Simulation summary

one Pt atom on free-standing monolayer 1H-MoTe2 with one Te vacancy in the upper face, at the transition state for passing through by r²SCAN+rVV10 → deformation energy of the sheet 2.96 eV
amorphous In-Zn oxide (In:Zn = 1:5), O atom (neighbours Zn at 1.95 Å (which has 4 O), Zn at 1.96 Å (4 O), Zn at 1.98 Å (4 O), Zn at 2.04 Å (4 O)), defect-free, quenched sample 1 by LAK ΔSCF on r²SCAN geometries (remark: not checked against measurements; a learned potential made the glass) → core-level O 1s binding-energy shift (relative to its element's mean in the defect-free film) 0.23 eV
cubic Dy2O3, H at an interstitial site, chemical potentials referenced to the elemental phases by r²SCAN with HSE06 band edges (remark: a lower state may be missing; the guest's 4f shell is frozen; not checked against measurements) → formation energy with Fermi level in mid gap 0.06 eV, most stable charge with Fermi level in mid gap 1 e
AlN(0001), with OH on three in four of the top Al atoms and H2O on the rest, etch step *Al + *OH + HF(g) → *Al-F + H2O(g) (HF turning OH into H2O), 1.00 nm² cell by transition-state theory on HSE06-D3(BJ)//r²SCAN+rVV10 (remark: not checked against measurements; the polar slab has an unscreened field; the surface is metastable, as it has a lower form) → log10 of the rate of crossing the barrier in s⁻¹ (from the gas at 1 Torr, per free site, 250 °C) 3.3, log10 of the rate of crossing the barrier in s⁻¹ (from the gas at 1 Torr, per free site, 600 °C) 2.5
reaction Co(iPr-amd)2* → Co(CH3CH(CH2)NC(CH3)NCH(CH3)CH3)(iPr-amd)* + H* on Co/Si-terminated CoSi(100), iPr-amd: N,N'-diisopropylacetamidinate by RPBE//rev-vdW-DF2 (remark: close to its periodic image, so may depend on the cell's size; may be bound too weakly, as this method favours another spin; the barrier may be too low, as DFT didn't follow the whole path) → activation barrier from the adsorbed reactant 0.63 eV
Cu2O(100) slab with 5.6 bridge-bonded OH per nm² (native Cu oxide model), reaction Hf(NMe2)4 → Hf(NMe2)3* + NMe2* (Hf(NMe2)4 = tetrakis(dimethylamido)hafnium) at a full inhibitor layer of ethanol (bound by EtOH + OH* → C2H5O* + H2O; 5.6 per nm²), 1.43 nm² slab cell, gas phase at 10 Pa by transition-state theory on optB88-vdW//r²SCAN+rVV10 (remark: not checked against measurements; a surface atom is drawn up, over an unknown barrier; from a constrained structure, not a true saddle; with estimated vibrations) → log10 of the rate constant of the reaction from the adsorbed state in s⁻¹ (250 °C) -32.0
GaAs (F-43m) with C on 6.25% of the Ga sites (1.4×10²¹ cm⁻³), periodic array of neutral dopants, at the undoped r2SCAN lattice, no spin-orbit coupling by HSE06 on r²SCAN geometries (remark: not checked against measurements; its carriers are neither clearly free nor bound; the conduction band edge is ill-defined) → shift on doping of the lowest level into which the conduction band edge splits (majority spin) -0.916 eV, spectral weight of the lowest level into which the conduction band edge splits (majority spin) 55 %, shift on doping of the second-lowest level into which the conduction band edge splits (majority spin) 0.716 eV, spectral weight of the second-lowest level into which the conduction band edge splits (majority spin) 37 %
dissociative (e,2e) ionization of gas-phase C3F6 to CF3⁺ and neutral C2F3, parent molecule: hexafluoropropene by CCSD(T)//ωB97X-D3(BJ) → thermochemical threshold energy at 0 K 13.76 eV
short-circuited MoSi2(001)/HfO2(001)/MoSi2(001) capacitor with a ferroelectric Pca2_1 film and Si-terminated electrodes, 8 cation planes thick, tetragonal MoSi2 strained to fit the film, abrupt single-domain model, polarization counted from cubic fluorite by LDA on r²SCAN+rVV10 geometries (remark: the same calculation in r2SCAN+rVV10 missed its lab check; includes any change in the interface's bonding) → change in the electron barrier on polarization switching (pointing away from the electrode minus toward it) -0.62 eV
interstitial H atom in the vicinity of the a-HfO2/a-SiO2 interface, depth of 0.5 Å in amorphous SiO2 from interface 2, 1 O neighbor(s) in charge state +1, 1 Si neighbor(s) in charge state -1 by DFT-r2SCAN (remark: one site in one model; one charge is only metastable; the H stays a proton, with its electrons on the stack's own atoms; the same calculation in HSE06 missed its lab check) → transition level above valence band of amorphous HfO2 (+1/0) 4.75 eV
aqueous ligand substitution [Ge(OH)5]⁻ + C2H4O2 → [Ge(C2H3O2)(OH)4]⁻ + H2O, ligand, in any protonation state: acetate by LC-ωPBE-D3(BJ)/SMD//B3LYP-D4 with no outer waters (remark: not checked against measurements, and ωB97M-V/SMD's mean absolute error on binding constants is 8.1 log units) → log10 of the equilibrium constant at 25 °C 5.0
decomposition of adsorbed CH2CHCHC to adsorbed CHCHCHC and adsorbed H on the silicon-terminated (10-11) face of hexagonal MoSi2 by harmonic transition-state theory on rev-vdW-DF2 (remark: this method missed its lab check on barriers; the barrier may be too low, as DFT didn't follow the whole path) → log10 of the forward rate constant in s⁻¹ (200 °C) 4.9, log10 of the forward rate constant in s⁻¹ (300 °C) 6.3, log10 of the forward rate constant in s⁻¹ (400 °C) 7.3, log10 of the backward rate constant in s⁻¹ (300 °C, per site at unit coverages) 4.1